crystal; symmetry; theory; remark; total magnetic moment per atom [μ_B/atom]
La3Pd2Cu3; P-62m; r2SCAN; -; 0.00
monoclinic CoIr₂Te₆; C2/m; r2SCAN; -; 0.00
monoclinic Tl₂Zr₃Se₆; C2/m; r2SCAN; -; 0.00
orthorhombic NaAs; P2₁2₁2₁; r2SCAN; -; 0.00
rhombohedral La₄ThN₄; R3̄m; r2SCAN; the magnetic order is undecided; 0.10
monazite-type PrVO₄; -; r²SCAN+rVV10; 4f moments left out; 0.00
K24Ag7TiF48; P-1; r2SCAN; the magnetic order is undecided; 0.11
Ag2HgSnTe4; I-42m; HSE06; -; 0.00
orthorhombic La₃Y₂Mg₃; Immm; r2SCAN; -; 0.00
stannite-type Cu₂CdSnTe₄; -; HSE06; -; 0.00
tetragonal Cd₂TeSe; I4̄2d; r²SCAN+rVV10; -; 0.00
monoclinic Cu₂Al₂Te₃Se; C2; HSE06; -; 0.00